isolated Zr⁰–Mo⁰ atom pair, lowest-energy state found, with respect to the isolated atoms | scalar-relativistic CCSD(T) (remark: not checked against measurements) | interaction energy (1.1 Å apart) 111.2 eV | interaction energy (1.2 Å apart) 66.46 eV | interaction energy (1.3 Å apart) 38.72 eV | interaction energy (1.4 Å apart) 21.38 eV | interaction energy (1.5 Å apart) 10.65 eV | interaction energy (1.6 Å apart) 4.220 eV
HF adsorbed on bare Ru(0001), coverage 0.99 per nm², intact | RPA@PBEsol//r²SCAN+rVV10 (remark: not checked against measurements) | adsorption energy (negative if bound) -0.05 eV
HfO2 on SiO2/Si(001), Si dangling bond (backed by three Si) (charge -1; 0.4 Å into the Si from the Si/SiO2 interface at the channel's lower face; nearest its centre are Si at 0.0 Å, Si at 2.4 Å and Si at 2.4 Å) in a stack | PBEsol on HSE06 geometries (remark: atoms' shifts narrowly missed their lab check; one small model of the interface) | initial-state Si 2p binding-energy shift caused by the defect (one atom 0.0 Å from the defect's centre) -0.91 eV | initial-state Si 2p binding-energy shift caused by the defect (one atom 2.4 Å from the defect's centre, the lower in value of 2 sorts there) -0.51 eV | initial-state Si 2p binding-energy shift caused by the defect (mean over 2 atoms 2.4 Å from the defect's centre, the higher in value of 2 sorts there) -0.34 eV | initial-state O 1s binding-energy shift caused by the defect (one atom 3.4 Å from the defect's centre) -0.24 eV | initial-state O 1s binding-energy shift caused by the defect (one atom 3.5 Å from the defect's centre, the 3rd highest in value of 3 sorts there) -0.38 eV | initial-state O 1s binding-energy shift caused by the defect (mean over 2 atoms 3.5 Å from the defect's centre, the 2nd highest in value of 3 sorts there) -0.28 eV
Rh adatoms on Rh(211), slab cell with a surface area of 1.07 nm² | r²SCAN+rVV10//rev-vdW-DF2 (remark: not checked against measurements; lies above a mixture of thinner and denser layers in rev-vdW-DF2; the slab's lower magnetic state isn't used) | mean formation energy per adsorbate (3.7 per nm², against Rh(s)) 0.12 eV | mean formation energy per adsorbate (7.5 per nm², against Rh(s)) 0.08 eV | mean formation energy per adsorbate (9.4 per nm², against Rh(s)) 0.06 eV | mean formation energy per adsorbate (13.1 per nm², against Rh(s)) 0.06 eV | mean formation energy per adsorbate (15.0 per nm², against Rh(s)) 0.05 eV
formation of RuH(CH3)(CO)3 from Ru(CO)3 and CH4 by gas-phase oxidative addition | transition-state theory with Eckart tunneling on PW6B95-D3(BJ)//ωB97X-D3(BJ) (remark: the same calculation in ωB97M-V missed its lab check on rates; part of the path wasn't followed, so the barrier may be higher; overstated, as the saddle lies below the reactants; may be far slower at low pressure) | log10 of the rate constant in cm³ molecule⁻¹ s⁻¹ (100 °C, high-pressure limit) -14.3 | log10 of the rate constant in cm³ molecule⁻¹ s⁻¹ (200 °C, high-pressure limit) -14.1 | log10 of the rate constant in cm³ molecule⁻¹ s⁻¹ (300 °C, high-pressure limit) -13.9 | log10 of the rate constant in cm³ molecule⁻¹ s⁻¹ (400 °C, high-pressure limit) -13.7
bare TiN(100), recoil ejection of N from the surface, kick 25° from the outward normal at a random open azimuth to the N atom, which has 5 N-Ti bonds to the surface and is outermost, 0.71 nm² cell at 0 K | r²SCAN molecular dynamics (remark: not checked against measurements) | threshold recoil energy 11.4 eV | ratio of the threshold recoil energy to the frozen-atom removal energy 1.36
NH3 adsorbed on bare NiSi(010), in the setting Pnma, whose b is the shortest axis, coverage 0.89 per nm², intact | r²SCAN+rVV10 (remark: not checked against measurements; the thin slab distorts; the surface is metastable, as it has a lower form) | adsorption energy (negative if bound) -1.31 eV
non-crystalline In–Ga–Zn oxide with [In]:[Ga]:[Zn] = 3:1:2, Ga atom (neighbours O at 1.80, 1.84, 1.85 and 1.87 Å; nearest metal Zn at 2.87 Å), pristine, quenched model 3 | HSE06 ΔSCF on r²SCAN geometries (remark: not checked against measurements; a learned potential made the glass) | core-level Ga 2p binding-energy shift (relative to its element's mean in the defect-free film) -0.27 eV
Si(001) surface with a 2×1 surface unit cell and H termination, reaction H* + H* → H2(g) (recombinative desorption) with one atom from each of two neighbouring top atoms that aren't dimerised (SiH-H and GeH-H), in-plane supercell area 2.36 nm² | r²SCAN+rVV10 (remark: not checked against measurements) | reaction energy (to the separated products) 0.06 eV | reaction energy (to the adsorbed products, before desorption) 0.03 eV | desorption energy of the gaseous product 0.03 eV
dissociation of adsorbed SiH2F into SiHF* and H* on Si-terminated t-MoSi2(112) (tetragonal) | r²SCAN+rVV10//rev-vdW-DF2 (remark: not checked against measurements) | reaction energy (each species adsorbed separately) -0.44 eV
P substituting for Al at the (112)[1-10] symmetric tilt grain boundary in θ-CuAl2, one solute atom per 0.83 nm² | PBEsol (remark: not checked against measurements; the fracture surfaces are metastable) | Rice-Wang change in the work of separation per solute atom (negative if embrittling) (solute at its most stable site on either fracture surface) -1.24 eV
AlCl_ads on iridium (111) | detailed balance with unit sticking on RPBE//rev-vdW-DF2 (remark: the same calculation in rev-vdW-DF2 missed its lab check on binding energies) | log10 of the desorption rate constant in s⁻¹ (200 °C) -16.4 | log10 of the desorption rate constant in s⁻¹ (300 °C) -10.9 | log10 of the desorption rate constant in s⁻¹ (400 °C) -6.9
a-SiO_x with x = 1.75 (simulation cell: Si40O70), reaction Si-Si + H2O → Si-OH + H-Si of one molecule with one Si-Si bond, at one 2.32 Å bond picked for a low transition state and as typical, with the attacked Si bonded to 3 O and 1 Si, and the leaving Si to 3 O and 1 Si at angles of 103°, 111° and 119° to the bond | r²SCAN on r²SCAN+rVV10 geometries (remark: the same calculation in r2SCAN+rVV10 missed its lab check on reaction energies; the glass is a bond-switching model; other bonds change too) | reaction energy (from the free gas and the empty glass, negative if favourable) -0.28 eV
a-InZnO (In:Zn = 1:3), Zn atom (bonded to 4 O; 2.64 Å from the defect) at an O vacancy (charge +2; the missing O was bonded to 2 In and 2 Zn; nearest metals Zn at 1.8 Å, Zn at 2.4 Å, In at 2.6 Å, Zn at 2.6 Å and In at 2.7 Å) | LAK on r²SCAN geometries (remark: such values missed their lab check; a learned potential made the glass; the sign means little, as η is near 1) | quadrupole coupling C_Q of ⁶⁷Zn -17.9 MHz
gas-phase ion-pair process e⁻ + SiCl(OSiH3) → SiCl⁺ + SiH3O⁻ + e⁻ | ωB97M-V//ωB97X-D3(BJ) (remark: not checked against measurements) | thermochemical threshold energy at 0 K 9.47 eV
YCu2Si2 (space group I4/mmm), (100) top surface, current in that plane and perpendicular to [010], single crystal with fully diffuse surfaces | r²SCAN + a Boltzmann size-effect model (remark: not checked against measurements; its bulk resistivity comes from a calculation that missed its lab check) | square-wire resistivity at 295 K (5 nm wide) 36.3 μΩ cm | square-wire resistivity at 295 K (10 nm wide) 23.1 μΩ cm | square-wire resistivity at 295 K (20 nm wide) 16.2 μΩ cm